Simulation summary

Task: estimate the RPBE//rev-vdW-DF2 result for the reaction MoCp2Cl2* → MoCpCl2* + (Cp)* on Mo(110) precovered with 14.3 Zn per nm² (surface cell area 1.75 nm²) (remark: the path may rise further; only an estimate, as no saddle converged).
Answer: activation barrier from the adsorbed reactant 1.76 eV and energy of the transition state relative to the gas-phase reactant 1.74 eV

Q: What does r2SCAN+rVV10//rev-vdW-DF2 give for the reaction HCOOH* → HCO* + OH* on Ru(0001) precovered with 1.9 chd per nm² (1.59 nm² cell, chd: 1,3-cyclohexadiene) (remark: the same calculation in rev-vdW-DF2 missed its lab check on clean surfaces' barriers)?
A: The activation barrier from the adsorbed reactant is 0.14 eV.

Task: estimate the optB88-vdW//rev-vdW-DF2 result for C–H bond cleavage in EtCpH* to give (EtCp)* and H* over Ir(100) (EtCpH: 1-ethylcyclopentadiene) (remark: the same calculation in rev-vdW-DF2 missed its lab check).
Answer: activation barrier from the adsorbed reactant 0.40 eV and energy of the transition state relative to the gas-phase reactant -2.63 eV

Task: estimate the r2SCAN+rVV10//rev-vdW-DF2 result for Rh(CH2CHCH2)3* → Rh(CH2CHCH2)2(CH2CHCH)* + H* on Rh(111) precovered with 5.1 O/nm² (surface cell area 1.57 nm²) (remark: the same calculation in rev-vdW-DF2 missed its lab check on clean surfaces' barriers; an adsorbed state may be short-lived; the slab's lower magnetic state isn't used).
Answer: activation barrier from the adsorbed reactant 0.76 eV